Simulation summary

r²SCAN run on Ag₂HgO₂ [C2/c, monoclinic] finished: calculated Eg = 0.37 eV
r²SCAN+D4 run on MoTeSO8 [P3m1] finished: V/N = 12.9 Å³ per atom
r²SCAN+rVV10 run on Na₅CaSnSb [R3m, rhombohedral] finished: ΔHf = -0.48 eV per atom
r²SCAN with independent particles and HSE06's gap run on Sr8Al12O21Te2 [P1] finished: ε∞ (IPA) = 3.48, variation of the optical absorption onset with polarisation = 1.10 eV, theoretical maximum solar cell efficiency for a film 500 nm thick = 15.9 %, optical absorption coefficient α at 589 nm = 0.00 per μm
linear response in PBEsol run on TiMo [Fd-3m, cubic] finished: electron-phonon coupling strength = 0.99
r²SCAN+rVV10 run on Na₂TlAs₅S₉ [P1, triclinic] finished: V/N = 24.4 Å³ per atom
r²SCAN run on KAg₃S₂ [Fd-3m, cubic] finished: V/N = 23.4 Å³ per atom
HSE run on rhombohedral lead zirconate [R3m, rhombohedral] finished: calculated minimum direct energy gap = 4.18 eV